DFT results

formula; space group; case; theory; remark; result
VNiSi; Pnma, No. 62; -3% isotropic strain within the (010) plane; r²SCAN; -; average volume per atom 12 Å³/atom
α-ferric oxide; R-3c, No. 167; applied [11-20]–[0001] shear of +3.38%; MACE-MPA-0 (machine-learned potential); -; "E_strain 2.545 meV atom⁻¹; shearing stress (τ) 2.214 GPa"
W2CrMn; Fm-3m, No. 225; -; SCAN; -; average volume per atom 13 Å³/atom
SrMg3Ge8O20; Pm, No. 6; -; PBEsol; doubtful; orientationally averaged effective hole mass (harmonic average) 3.148 m₀